Computed values

Within r2SCAN+rVV10, SrF2(111) covered by DyH2(111), fit 2 is found to have a closest atomic contact across the interface of 2.26 Å and a dipole-induced potential shift at the interface of 1.22 eV. the AuW–a-ZrO2 interface was studied in r2SCAN (remark: a learned potential made the glass; this method failed a lab check: effective work function on HfO₂), where its eWF equals 4.43 eV. ZnO(10-10) on BiGaO3(010), fit 3 was studied in r2SCAN+rVV10 with HSE06 band edges, where its band offset VBM(film) − VBM(substrate) equals -0.329 eV and its band offset CBM(film) − CBM(substrate) equals -0.749 eV. Within r2SCAN+rVV10, P2/c MgWO4(010) on P42/mnm SnO2(100) is found to have an interface separation energy of 0.599 J/m2, a closest atomic contact across the interface of 2.06 Å and a dipole-induced potential shift at the interface of -0.819 eV. Within r2SCAN+rVV10 with HSE06 band edges, the In(101)/VFeSb(110) interface (remark: this method failed a lab check: a barrier's change between two metals on one substrate) is found to have a ΦBn of 0.610 eV and a ΦBp of 0.835 eV. Within r2SCAN+rVV10, P63/mmc Pm(0001) on Fm-3m Li2O(111) (remark: this method failed a lab check: work of separation) is found to have an interface separation energy of 0.440 J/m2. BaS(100) covered by TmIn3(100) was studied in r2SCAN+rVV10, where its closest atomic contact across the interface equals 2.75 Å and its dipole-induced potential shift at the interface equals 1.52 eV. Within r2SCAN+rVV10 with HSE06 band edges, the Al(100)/ZnIn2Te4(100) interface (remark: this method failed a lab check: a barrier's change between two metals on one substrate) is found to have a ΦBn of 0.787 eV and a ΦBp of 0.659 eV. ZrAl3(001) covered by WSi2(001) was studied in r2SCAN+rVV10, where its interface separation energy equals 3.26 J/m2, its closest atomic contact across the interface equals 2.51 Å and its work function difference (film minus the substrate) equals 0.403 eV. tetragonal ZrO2(001) covered by ZnO(10-10) was studied in r2SCAN+rVV10, where its interface separation energy equals 1.34 J/m2, its closest atomic contact across the interface equals 1.95 Å and its dipole-induced potential shift at the interface equals -0.664 eV. tetragonal ZrO2(100) covered by Ga(111) was studied in r2SCAN+rVV10, where its closest atomic contact across the interface equals 1.97 Å and its dipole-induced potential shift at the interface equals 1.58 eV. Within r2SCAN+rVV10, P4/mmm CoPt(001) on Fm-3m SrS(100) is found to have a closest atomic contact across the interface of 2.56 Å and a dipole-induced potential shift at the interface of 2.14 eV. Within r2SCAN+rVV10 with HSE06 band edges, P-3m1 La2O2S(01-11) on P21/c Ca3WO6(001) is found to have a band offset VBM(film) − VBM(substrate) of 1.21 eV and a band offset CBM(film) − CBM(substrate) of 0.674 eV. Fm-3m Ir(111) on Pm-3m YAg(100), fit 2 was studied in r2SCAN+rVV10, where its interface separation energy equals 4.52 J/m2, its closest atomic contact across the interface equals 2.59 Å and its work function difference (film minus the substrate) equals 2.26 eV. Within r2SCAN+rVV10, Fm-3m SrCl2(110) on F-43m SiGe(110) is found to have an interface separation energy of 0.348 J/m2, a closest atomic contact across the interface of 2.26 Å and a dipole-induced potential shift at the interface of -1.67 eV. Within r2SCAN, Zr3BeB5 (No. 63) is found to have a K0 of 220 GPa.